| Crystal | Case | Functional | Remark | Result |
|---|---|---|---|---|
| SiO2 on Si(111) | Si atom (bonded to 3 Si at 2.36 to 2.37 Å; 0.0 Å from the defect's centre; 0.4 Å into the Si from the interface) at a Si dangling bond (backed by three Si, a centre of the Pb family) (charge -1; 0.4 Å into the Si from the interface) in a stack | r2SCAN ΔSCF on HSE06 geometries | atoms' shifts narrowly missed their lab check; one small model of the interface; the frozen core made Si's shifts 12% too large in test molecules | Si 2p core-level shift relative to the mean binding energy inside defect-free Si -1.44 eV |
| model 3 of SiO2 on polar 4H-SiC surfaces | Si atom (bonded to 4 C at 1.78 to 1.93 Å; 1.8 Å from the defect's centre; 1.3 Å into the 4H-SiC from the interface at the C face (000-1) of 4H-SiC) at a C dangling bond (backed by three Si) (charge -1; 0.8 Å into the 4H-SiC from the interface at the C face (000-1) of 4H-SiC) in a stack | HSE06 ΔSCF | atoms' shifts narrowly missed their lab check; one small model of the interface; the frozen core made Si's shifts 12% too large in test molecules | Si 2p binding energy shift with respect to the same atom without the defect -1.03 eV |